C2Mo2Ta (R-3m) | AM05 (remark: doubtful: it includes the strain energy of another functional's geometry) | E_form -0.31 eV/atom